DFT results

## GaIn₆PAs₆ [R3m, No. 160]
HSE results
computed largest energy gap near the Fermi level: 0.331 eV
computed electronic gap between occupied and empty levels: 0.331 eV